Relaxed structures from a DFT study of HCO adsorbed on Ru(0001) precovered with 5.9 CH3 per nm²

They can include metastable forms and reference structures, such as a clean host or a free molecule. Learned potentials proposed many of the starting structures, and made any amorphous part.

A slab (C7H19ORu64), relaxed in rev-vdW-DF2 with the first 32 atoms held:
91
Lattice="10.8425 0 0 -5.4212 9.3898 0 0 0 22.5" pbc="T T F"
Ru 0 1.565 6
Ru 2.711 1.565 6
Ru 5.421 1.565 6
Ru 8.132 1.565 6
Ru -1.355 3.912 6
Ru 1.355 3.912 6
Ru 4.066 3.912 6
Ru 6.777 3.912 6
Ru -2.711 6.26 6
Ru 0 6.26 6
Ru 2.711 6.26 6
Ru 5.421 6.26 6
Ru -4.066 8.607 6
Ru -1.355 8.607 6
Ru 1.355 8.607 6
Ru 4.066 8.607 6
Ru 1.355 0.783 8.138
Ru 4.066 0.783 8.138
Ru 6.777 0.783 8.138
Ru 9.487 0.783 8.138
Ru 0 3.13 8.138
Ru 2.711 3.13 8.138
Ru 5.421 3.13 8.138
Ru 8.132 3.13 8.138
Ru -1.355 5.477 8.138
Ru 1.355 5.477 8.138
Ru 4.066 5.477 8.138
Ru 6.777 5.477 8.138
Ru -2.711 7.825 8.138
Ru 0 7.825 8.138
Ru 2.711 7.825 8.138
Ru 5.421 7.825 8.138
Ru 8.134 1.555 10.247
Ru 0.003 1.569 10.264
Ru 2.717 1.561 10.26
Ru 5.429 1.56 10.253
Ru -1.337 3.911 10.264
Ru 1.361 3.902 10.255
Ru 4.063 3.931 10.258
Ru 6.775 3.91 10.262
Ru 2.727 6.242 10.269
Ru -2.708 6.268 10.271
Ru 0.008 6.253 10.262
Ru 5.421 6.256 10.269
Ru -4.05 8.589 10.267
Ru -1.362 8.603 10.264
Ru 1.369 8.617 10.268
Ru 4.07 8.604 10.262
Ru 1.298 0.741 12.343
Ru 6.761 0.815 12.334
Ru 9.522 0.784 12.329
Ru 5.396 3.103 12.336
Ru 8.153 3.161 12.319
Ru -1.402 5.45 12.323
Ru 6.808 5.455 12.32
Ru 0.019 7.809 12.308
Ru 2.686 7.801 12.322
Ru 5.417 7.857 12.322
Ru 4.123 0.794 12.368
Ru -0.032 3.12 12.365
Ru 2.702 3.156 12.387
Ru 1.357 5.535 12.418
Ru 4.116 5.478 12.393
Ru -2.681 7.833 12.384
H 2.716 1.555 13.326
C 1.343 3.893 13.761
C -2.677 4.64 14.049
C 10.774 0.018 14.06
C 5.503 1.54 14.078
C 1.348 7.105 14.068
H 2.255 7.736 14.345
H 9.832 0.511 14.437
H 6.482 1.098 14.43
H 0.461 7.743 14.367
H 5.481 2.589 14.477
H 8.154 3.596 14.465
H -1.773 5.12 14.502
H 7.282 5.167 14.483
C 4.302 5.471 14.542
C -2.585 7.885 14.531
H 5.326 8.356 14.451
H 0.764 0.527 14.591
H 4.706 0.992 14.622
H 1.362 6.268 14.783
H 5.247 5.038 14.901
H 4.231 6.496 14.937
H -3.486 7.393 14.931
H -1.704 7.352 14.919
H -2.559 8.916 14.913
O 1.181 3.815 14.957
H 3.476 4.875 14.954

A slab (C7H19ORu64), relaxed in rev-vdW-DF2 with the first 32 atoms held:
91
Lattice="10.8425 0 0 -5.4212 9.3898 0 0 0 22.5" pbc="T T F"
Ru 0 1.565 6
Ru 2.711 1.565 6
Ru 5.421 1.565 6
Ru 8.132 1.565 6
Ru -1.355 3.912 6
Ru 1.355 3.912 6
Ru 4.066 3.912 6
Ru 6.777 3.912 6
Ru -2.711 6.26 6
Ru 0 6.26 6
Ru 2.711 6.26 6
Ru 5.421 6.26 6
Ru -4.066 8.607 6
Ru -1.355 8.607 6
Ru 1.355 8.607 6
Ru 4.066 8.607 6
Ru 1.355 0.783 8.138
Ru 4.066 0.783 8.138
Ru 6.777 0.783 8.138
Ru 9.487 0.783 8.138
Ru 0 3.13 8.138
Ru 2.711 3.13 8.138
Ru 5.421 3.13 8.138
Ru 8.132 3.13 8.138
Ru -1.355 5.477 8.138
Ru 1.355 5.477 8.138
Ru 4.066 5.477 8.138
Ru 6.777 5.477 8.138
Ru -2.711 7.825 8.138
Ru 0 7.825 8.138
Ru 2.711 7.825 8.138
Ru 5.421 7.825 8.138
Ru 0.009 6.255 10.243
Ru 0.018 1.549 10.269
Ru 2.708 1.567 10.28
Ru 5.433 1.573 10.273
Ru 8.133 1.555 10.259
Ru -1.342 3.919 10.269
Ru 1.366 3.92 10.267
Ru 4.074 3.895 10.267
Ru 6.767 3.903 10.257
Ru -2.704 6.255 10.252
Ru 2.699 6.263 10.257
Ru 5.436 6.251 10.265
Ru -4.059 8.62 10.263
Ru -1.358 8.603 10.265
Ru 1.363 8.596 10.263
Ru 4.067 8.605 10.264
Ru 6.751 0.741 12.337
Ru 4.102 0.761 12.321
Ru 9.479 0.819 12.332
Ru -0.037 3.1 12.322
Ru 8.155 3.105 12.312
Ru -1.371 5.502 12.336
Ru 4.08 5.508 12.3
Ru 6.829 5.48 12.327
Ru -2.721 7.776 12.332
Ru 5.394 7.809 12.315
Ru 0.016 7.852 12.326
Ru 1.378 0.741 12.378
Ru 2.708 3.148 12.36
Ru 5.443 3.155 12.379
Ru 1.347 5.445 12.408
Ru 2.755 7.803 12.356
C 9.456 2.344 14.053
C -2.695 6.227 14.082
C 4.097 7.059 14.06
C 0.009 9.349 14.051
C 1.623 4.728 14.229
O 2.325 3.683 14.422
H 4.542 0.495 14.471
H 6.329 0.464 14.492
C 1.485 0.587 14.522
H 9.423 1.3 14.467
H -0.489 2.823 14.512
H 8.565 2.869 14.481
C 5.467 3.269 14.525
H -1.785 5.712 14.49
H 7.269 5.687 14.513
H 4.091 6.023 14.478
H -2.701 7.246 14.536
H 3.191 7.569 14.489
H 4.981 7.574 14.509
H -0.002 8.315 14.486
H 0.553 0.161 14.925
H 1.623 1.6 14.927
H 6.346 2.745 14.932
H 4.553 2.796 14.911
H 5.489 4.305 14.896
H -3.101 9.353 14.877
H 1.219 5.197 15.16

A slab (C7H19ORu64), relaxed in rev-vdW-DF2 with the first 32 atoms held:
91
Lattice="10.8425 0 0 -5.4212 9.3898 0 0 0 22.5" pbc="T T F"
Ru 0 1.565 6
Ru 2.711 1.565 6
Ru 5.421 1.565 6
Ru 8.132 1.565 6
Ru -1.355 3.912 6
Ru 1.355 3.912 6
Ru 4.066 3.912 6
Ru 6.777 3.912 6
Ru -2.711 6.26 6
Ru 0 6.26 6
Ru 2.711 6.26 6
Ru 5.421 6.26 6
Ru -4.066 8.607 6
Ru -1.355 8.607 6
Ru 1.355 8.607 6
Ru 4.066 8.607 6
Ru 1.355 0.783 8.138
Ru 4.066 0.783 8.138
Ru 6.777 0.783 8.138
Ru 9.487 0.783 8.138
Ru 0 3.13 8.138
Ru 2.711 3.13 8.138
Ru 5.421 3.13 8.138
Ru 8.132 3.13 8.138
Ru -1.355 5.477 8.138
Ru 1.355 5.477 8.138
Ru 4.066 5.477 8.138
Ru 6.777 5.477 8.138
Ru -2.711 7.825 8.138
Ru 0 7.825 8.138
Ru 2.711 7.825 8.138
Ru 5.421 7.825 8.138
Ru 1.369 3.911 10.246
Ru 4.069 3.894 10.241
Ru 6.777 3.912 10.25
Ru -0.003 1.563 10.264
Ru 2.721 1.564 10.268
Ru 5.429 1.565 10.266
Ru 8.143 1.552 10.27
Ru -1.347 3.908 10.268
Ru -2.704 6.25 10.266
Ru 5.423 6.249 10.265
Ru -0.006 6.257 10.268
Ru 2.723 6.258 10.255
Ru -4.066 8.613 10.272
Ru -1.347 8.596 10.265
Ru 1.36 8.612 10.251
Ru 4.08 8.61 10.265
Ru 1.388 0.777 12.328
Ru 4.033 0.774 12.33
Ru 6.776 0.752 12.333
Ru 5.44 3.145 12.34
Ru 8.107 3.135 12.328
Ru 0.048 3.152 12.326
Ru 2.704 3.166 12.344
Ru 6.784 5.44 12.327
Ru 1.36 5.45 12.329
Ru 0.036 7.83 12.33
Ru 5.429 7.801 12.334
Ru -2.702 7.863 12.319
Ru 2.674 7.856 12.338
Ru 9.507 0.818 12.374
Ru -1.347 5.504 12.38
Ru 4.088 5.513 12.383
C 6.769 3.863 14.047
C 2.685 0.001 14.057
C 1.448 3.936 14.059
C 1.334 8.622 14.065
C 4.313 6.299 14.191
H 6.71 0.296 14.432
O 5.116 7.269 14.402
H 1.782 0.514 14.482
H 3.573 0.516 14.504
C 9.606 0.972 14.522
H 7.657 3.341 14.484
H 0.554 3.438 14.501
H 2.35 3.426 14.492
H 5.863 3.352 14.472
H 6.774 4.896 14.475
H 1.458 4.976 14.476
C -1.349 5.647 14.538
H 0.429 8.121 14.494
H -2.754 8.357 14.486
H 2.217 8.168 14.568
H 8.627 1.262 14.932
H -0.495 1.7 14.882
H -2.234 6.181 14.914
H -0.454 6.158 14.921
H 4.46 9.371 14.914
H -1.362 4.627 14.951
H 3.797 5.914 15.107

A slab (C7H19ORu64), relaxed in rev-vdW-DF2 with the first 32 atoms held:
91
Lattice="10.8425 0 0 -5.4212 9.3898 0 0 0 22.5" pbc="T T F"
Ru 0 1.565 6
Ru 2.711 1.565 6
Ru 5.421 1.565 6
Ru 8.132 1.565 6
Ru -1.355 3.912 6
Ru 1.355 3.912 6
Ru 4.066 3.912 6
Ru 6.777 3.912 6
Ru -2.711 6.26 6
Ru 0 6.26 6
Ru 2.711 6.26 6
Ru 5.421 6.26 6
Ru -4.066 8.607 6
Ru -1.355 8.607 6
Ru 1.355 8.607 6
Ru 4.066 8.607 6
Ru 1.355 0.783 8.138
Ru 4.066 0.783 8.138
Ru 6.777 0.783 8.138
Ru 9.487 0.783 8.138
Ru 0 3.13 8.138
Ru 2.711 3.13 8.138
Ru 5.421 3.13 8.138
Ru 8.132 3.13 8.138
Ru -1.355 5.477 8.138
Ru 1.355 5.477 8.138
Ru 4.066 5.477 8.138
Ru 6.777 5.477 8.138
Ru -2.711 7.825 8.138
Ru 0 7.825 8.138
Ru 2.711 7.825 8.138
Ru 5.421 7.825 8.138
Ru -1.351 3.903 10.244
Ru 4.072 8.615 10.249
Ru -0.007 1.558 10.271
Ru 2.735 1.554 10.271
Ru 5.413 1.557 10.267
Ru 8.154 1.551 10.266
Ru 1.354 3.91 10.271
Ru 4.067 3.913 10.25
Ru 6.79 3.913 10.267
Ru -2.703 6.247 10.268
Ru 0.008 6.242 10.265
Ru 2.714 6.267 10.273
Ru 5.426 6.257 10.252
Ru -4.064 8.606 10.262
Ru -1.357 8.617 10.271
Ru 1.368 8.601 10.252
Ru 1.355 0.826 12.324
Ru 6.782 0.821 12.321
Ru 0.021 3.111 12.329
Ru 2.678 3.107 12.319
Ru 5.462 3.104 12.32
Ru 8.107 3.115 12.325
Ru -1.366 5.498 12.328
Ru 1.379 5.473 12.343
Ru 4.105 5.48 12.329
Ru 6.754 5.49 12.343
Ru -2.675 7.795 12.326
Ru -0.044 7.806 12.31
Ru 5.418 7.782 12.336
Ru 9.483 0.733 12.397
Ru 4.068 0.776 12.398
Ru 2.691 7.785 12.419
C 1.342 2.449 14.033
C 6.79 2.413 14.037
C -1.381 6.96 14.046
C 5.464 6.211 14.074
C 2.231 7.098 14.221
H 0.447 2.996 14.44
O 1.674 5.968 14.413
C 9.516 0.642 14.543
C 4.05 0.766 14.544
H 1.335 1.436 14.5
H 6.792 1.383 14.472
H 5.902 2.936 14.476
H 7.695 2.93 14.456
H 2.228 2.993 14.456
H 4.584 5.671 14.507
H 6.37 5.707 14.503
H -1.354 5.912 14.457
H 5.449 7.243 14.505
H -2.289 7.444 14.489
H -0.502 7.48 14.492
H 10.373 0.056 14.912
H 3.161 0.246 14.931
H 4.943 0.25 14.929
H 8.596 0.194 14.945
H 9.602 1.664 14.942
H 4.048 1.792 14.941
H 2.482 7.663 15.155

A slab (C7H19ORu64), relaxed in rev-vdW-DF2 with the first 32 atoms held:
91
Lattice="10.8425 0 0 -5.4212 9.3898 0 0 0 22.5" pbc="T T F"
Ru 0 1.565 6
Ru 2.711 1.565 6
Ru 5.421 1.565 6
Ru 8.132 1.565 6
Ru -1.355 3.912 6
Ru 1.355 3.912 6
Ru 4.066 3.912 6
Ru 6.777 3.912 6
Ru -2.711 6.26 6
Ru 0 6.26 6
Ru 2.711 6.26 6
Ru 5.421 6.26 6
Ru -4.066 8.607 6
Ru -1.355 8.607 6
Ru 1.355 8.607 6
Ru 4.066 8.607 6
Ru 1.355 0.783 8.138
Ru 4.066 0.783 8.138
Ru 6.777 0.783 8.138
Ru 9.487 0.783 8.138
Ru 0 3.13 8.138
Ru 2.711 3.13 8.138
Ru 5.421 3.13 8.138
Ru 8.132 3.13 8.138
Ru -1.355 5.477 8.138
Ru 1.355 5.477 8.138
Ru 4.066 5.477 8.138
Ru 6.777 5.477 8.138
Ru -2.711 7.825 8.138
Ru 0 7.825 8.138
Ru 2.711 7.825 8.138
Ru 5.421 7.825 8.138
Ru 2.726 1.561 10.247
Ru -1.338 3.909 10.238
Ru 4.065 3.916 10.247
Ru 0 1.574 10.267
Ru 5.417 1.554 10.266
Ru 8.143 1.561 10.257
Ru 1.357 3.901 10.27
Ru 6.782 3.919 10.259
Ru -0.001 6.248 10.275
Ru 2.733 6.245 10.28
Ru 5.414 6.247 10.274
Ru -2.706 6.257 10.252
Ru -4.053 8.595 10.268
Ru -1.355 8.619 10.256
Ru 1.366 8.609 10.26
Ru 4.066 8.607 10.265
Ru 1.335 0.758 12.31
Ru 6.785 0.829 12.326
Ru 9.532 0.777 12.347
Ru 5.477 3.091 12.339
Ru 8.12 3.108 12.322
Ru -1.388 5.472 12.341
Ru 6.816 5.508 12.336
Ru -2.687 7.781 12.33
Ru 0.026 7.82 12.309
Ru 2.675 7.807 12.332
Ru 5.42 7.862 12.318
Ru 4.043 0.761 12.379
Ru 2.665 3.123 12.378
Ru -0.013 3.153 12.379
Ru 1.349 5.536 12.361
Ru 4.101 5.529 12.435
H 4.073 3.827 13.296
C 1.368 3.422 13.898
C 6.835 2.349 14.047
C 0.016 0.028 14.057
C -2.667 6.251 14.075
C 1.29 7.108 14.062
H 6.876 1.295 14.442
H 7.767 2.85 14.436
H 0.383 7.662 14.433
H 9.944 0.549 14.463
H 0.881 0.572 14.506
C 3.928 0.691 14.528
H -1.769 5.717 14.489
H 7.287 5.738 14.518
H -2.646 7.277 14.518
H 2.171 7.683 14.454
H 5.439 8.398 14.51
H 5.975 2.832 14.563
C 4.241 5.781 14.586
H 1.293 6.136 14.599
H 3.101 0.063 14.894
H 4.866 0.291 14.943
H 3.77 1.71 14.912
H 4.199 6.825 14.925
H 3.398 5.233 15.031
H 5.173 5.333 14.963
O 1.309 3.538 15.086
